Calculated properties

* MnFe₄Ga (P1̄, No. 2): r2SCAN+DMFT at 600 K with a fixed double counting, paramagnetic, with an assumed rate for phonons DMFT resistivity at 600 K 134 μΩ cm, DMFT Seebeck coefficient at 600 K -6.1 μV K⁻¹
* Sr₃MnN₃ (P6₃/m, No. 176): r2SCAN+DMFT at 600 K, paramagnetic, with an assumed rate for phonons DMFT resistivity at 600 K 500 μΩ cm
* Fe₅Ag₄ (I4/mmm, No. 139): r2SCAN+DMFT at 600 K with a fixed double counting, paramagnetic, with an assumed rate for phonons DMFT resistivity at 600 K 131 μΩ cm, Seebeck coefficient S of the paramagnetic phase at T = 600 K from DMFT -1 μV K⁻¹
* MnPtZn₂ (Fm3̄m, No. 225), double counting: fixed, bands: r2scan, kelvin: 600: r2SCAN+DMFT at 600 K with a fixed double counting, paramagnetic, with an assumed rate for phonons DMFT resistivity at 600 K 180 μΩ cm, Seebeck coefficient S of the paramagnetic phase at T = 600 K from DMFT 4 μV K⁻¹
* LaMn₄Al₈ (I4/mmm, No. 139): r2SCAN+DMFT at 600 K with a fixed double counting, paramagnetic, with an assumed rate for phonons DMFT resistivity at 600 K 132 μΩ cm
* Co₅Ru₃ (Cmmm, No. 65): r2SCAN+DMFT at 600 K with a fixed double counting, paramagnetic, with an assumed rate for phonons (remark: with mostly assumed scattering) DMFT resistivity at 600 K 22 μΩ cm
* Fe₃GaSi₂ (P3̄m1, No. 164), double counting: fixed, bands: r2scan, kelvin: 600: r2SCAN+DMFT at 600 K with a fixed double counting, paramagnetic, with an assumed rate for phonons (remark: with mostly assumed scattering) DMFT resistivity at 600 K 31.1 μΩ cm, Seebeck coefficient S of the paramagnetic phase at T = 600 K from DMFT -30 μV K⁻¹
* Fe₈Ga₂Ge (C2/m, No. 12): r2SCAN+DMFT at 600 K with a fixed double counting, paramagnetic, with an assumed rate for phonons DMFT resistivity at 600 K 147 μΩ cm, Seebeck coefficient S of the paramagnetic phase at T = 600 K from DMFT -4 μV K⁻¹